Calculated properties

| Compound | Symmetry | System | Method | Remark | Ionization energy [eV] |
|---|---|---|---|---|---|
| GaAl4Sb5 | R3m | (11-20) surface plane | DFT (r2SCAN) | - | 5.01 |
| Ge5TeSe4 | R3m | (11-20) surface plane | r2SCAN+rVV10 | - | 5.01 |
| TiSe3 (titanium triselenide) | P21/m | (001) surface plane | r2SCAN+rVV10 | - | 5.09 |
| Na2CdSnS4 | Pmn21 | (010) surface | DFT (r2SCAN) | - | 5.36 |
| CdZn2O3 | Cmc21 | (010) surface plane | r2SCAN+rVV10 | - | 5.81 |
| Cd2Si2AsP3 | C2 | (101) surface plane | r2SCAN+rVV10 | - | 5.52 |
| KGaTe2 | I-42d | (110) surface plane | r2SCAN+rVV10 | - | 4.93 |
| KGeO(AsO4) | Cmce | (001) surface plane | DFT (r2SCAN) | - | 5.26 |
| corundum-type Mg4Nb2O9 | - | (0001) surface plane | DFT (r2SCAN) | - | 5.69 |
| TmAgTe2 | P-3m1 | (10-11) surface plane | r2SCAN+rVV10 | 4f levels left out | 5.33 |
| CuHg2InS4 | Pmn21 | (110) surface plane | DFT (r2SCAN) | - | 5.36 |
| HgCd4S5 | R3m | (11-20) surface plane | DFT (r2SCAN) | - | 6.08 |